PET-MAD, in a cluster expansion on structures that the potential relaxed and DFT didn't gives AlGa6La2 [P-3m1] (pair: Al Ga) a critical temperature for disordering predicted by a machine-learned interatomic potential's cluster expansion of 990 K, an antisite fraction at 1000 K from an MLIP-based cluster expansion of 35.3 % and an energy of ordering from the cluster expansion of a machine-learned force field of 28 meV atom⁻¹. PET-MAD, in a cluster expansion on structures that the potential relaxed and DFT didn't predicts that RhSbAs [P2_1/c] (pair: As Sb) has a critical temperature for disordering predicted by a machine-learned interatomic potential's cluster expansion of 1400 K, an antisite fraction at 1000 K from an MLIP-based cluster expansion of 8.1 % and an energy of ordering from the cluster expansion of a machine-learned force field of 60 meV atom⁻¹.